DFT results

Zr₂CoCu [Fm3̄m, cubic] by r2SCAN + spin-orbit coupling => μ₀M_spin 0.05 T
Co₃Ir [Pm3̄m, cubic] by r2SCAN + spin-orbit coupling => μ₀M_spin 1.68 T
ScCo₅Zn₇ [Imm2, orthorhombic] by r2SCAN + spin-orbit coupling => μ₀M_spin 0.50 T
VCrMnSi [F-43m] by r2SCAN + spin-orbit coupling => μ₀M_spin 0.50 T
EuMg3SiN4 [I41/a] by r2SCAN + spin-orbit coupling => μ₀M_spin 0.73 T
Fe3Ga [Pm-3n] by r2SCAN + spin-orbit coupling => μ₀M_spin 1.79 T
Fe₇Ni₅ [Cmmm, orthorhombic] by r2SCAN + spin-orbit coupling => μ₀M_spin 2.03 T
VRuRhGa [F4̄3m, cubic] by r2SCAN + spin-orbit coupling => μ₀M_spin 0.21 T
Mn₂TaSi [Fm3̄m, cubic] by r2SCAN + spin-orbit coupling => μ₀M_spin 0.24 T
Co₂FeAl [P4/mmm, tetragonal] by r2SCAN + spin-orbit coupling => μ₀M_spin 1.28 T; vs experimental value: Co2FeAl (Fm-3m): saturation magnetisation = 1.23 T (bulk)
NbVFe4 [F-43m] by r2SCAN + spin-orbit coupling => μ₀M_spin 0.81 T
CsMo(SO4)2 [P-3] by r2SCAN + spin-orbit coupling => μ₀M_spin 0.18 T
FeCoNiGa [F-43m] by r2SCAN + spin-orbit coupling => μ₀M_spin 1.34 T
Ca₂GdBiO₆ [R3, rhombohedral] by r2SCAN + spin-orbit coupling => μ₀M_spin 0.56 T
tau-Co₂₁Al₂B₆ by r2SCAN + spin-orbit coupling => μ₀M_spin 1.09 T
Cs2NaTi3F12 [R-3m] by r2SCAN + spin-orbit coupling => μ₀M_spin 0.11 T